First-principles data

Al2Ta4CN (space group P-3m1, #164), (11-20)-oriented surface, 7.5 Å film; HSE06; electronic density of states near the Fermi level (within about 0.2 eV) 0.451 states/eV per atom
TaZr2Ba3O9 (space group P-3m1, #164), Zr-site Hf, 1 in 4; HSE06; energy of substitution -0.1 eV